Calculated properties

Formula, Symmetry, Case, Theory, Remark, Ionization potential (IP) [eV]
Ca3CrHN3 (10-10), P6_3/m, spin-unpolarized, r2SCAN+rVV10, -, 4.33
RhTaO4, I41md, (100) surface, r2SCAN, -, 6.36
BaHP (110), P2_1/m, -, r2SCAN+rVV10, -, 3.40
Mo2PbS6Zr (0001), P6_3/m, -, r2SCAN, -, 3.53
HfSeS, P21/m, (001) surface, r2SCAN+rVV10, -, 6.16
KLaZrO4, P-421m, (001) surface, r2SCAN, -, 4.39
Ba2PbB6O12, R-3, (01-15) surface, r2SCAN+rVV10, -, 5.61
cubic zirconium(IV) oxide (111), -, -, r2SCAN+rVV10, -, 7.21
F3NSc2 (211), Pn-3m, -, r2SCAN, -, 4.97
lutetium orthoaluminate perovskite (121), -, -, r2SCAN+rVV10, -, 6.67
N2SeTh2 (01-11), P-3m1, -, r2SCAN, -, 4.69
cesium metaniobate (CsNbO3), P-1, (100) surface, r2SCAN+rVV10, -, 4.01
B6Cs2O12Zr (0001), R-3, -, r2SCAN+rVV10, -, 5.86
HNTh (0001), R-3m, -, r2SCAN+rVV10, -, 4.36
alpha-anhydrous magnesium chloride (0001), -, -, r2SCAN+rVV10, -, 8.63
As2Cu2Th (0001), P-3m1, -, r2SCAN+rVV10, -, 4.63
Tb2AlC2H (0001), R-3m, -, r2SCAN, 4f levels left out, 4.36
RbS2Y (10-12), P-3m1, -, r2SCAN+rVV10, -, 4.51
O3SnTl2 (203), C2/m, -, vdW-DF-cx, -, 4.84
HfTeS, Pnma, (001) surface, r2SCAN, -, 5.12
indium monochloride (InCl), Cmcm, (010) surface, r2SCAN+rVV10, -, 4.28
MDH (Mg(OH)2), R-3m, (0001) surface, r2SCAN+rVV10, -, 4.69
thorium oxide selenide (ThOSe), P4/nmm, (001) surface, r2SCAN, -, 6.33
Ba3PN, Pnma, (001) surface, r2SCAN+rVV10, -, 1.63
lutetium oxide iodide (LuOI), P4/nmm, (001) surface, r2SCAN+rVV10, -, 6.41
FLiSSr (102), P4/nmm, -, r2SCAN, -, 4.56
O2RaRb2 (0001), P-3m1, -, r2SCAN+rVV10, -, 1.65
ThSe2, Pnma, (011) surface, r2SCAN+rVV10, -, 5.74
Be4CsLaN4 (001), P4/nbm, -, r2SCAN+rVV10, -, 1.26
alpha-sodium cobalt oxide (10-14), -, spin-unpolarized, r2SCAN, -, 3.71
MgMoO3 (310), C2/m, -, r2SCAN, -, 4.20
plumbic oxide (PbO2), P-3m1, (0001) surface, rev-vdW-DF2, -, 8.13